{"compound": "surface reaction MoO(OH)I2(ads) + H(ads) → MoOI2(ads) + H2O(ads) on Mo(110)", "method": "optB88-vdW//rev-vdW-DF2", "remark": "this method puts whole depositions too far uphill", "reaction energy at infinite separation of the adsorbed species [eV]": 1.22}
{"compound": "the reaction BO* → B* + O* on Ir(111)", "method": "optB88-vdW//rev-vdW-DF2", "remark": "not checked against measurements", "reaction energy at infinite separation of the adsorbed species [eV]": 1.14}
{"compound": "CCC(CH2)CO(ads) → CH2CCC(ads) + CO(ads) on Ru(10-15)", "method": "RPBE//rev-vdW-DF2", "remark": "not checked against measurements", "reaction energy at infinite separation of the adsorbed species [eV]": -0.53}
{"compound": "the reaction CHOH* → HCO* + H* on Rh(111)", "method": "r2SCAN+rVV10//rev-vdW-DF2", "remark": "not checked against measurements; the slab's lower magnetic state isn't used", "reaction energy at infinite separation of the adsorbed species [eV]": -0.63}